First-principles data

* InCdGaF6 (P312): PET-MAD-S 1.6 (machine-learned potential) lowest q = 0 optical phonon frequency ν_opt (minus sign if imaginary) 50.34 cm^-1
* Sc2Si4O11 (P-1), ε_[100] = +1.6%, uniaxial: r2SCAN+rVV10 calculated bandgap 4.73 eV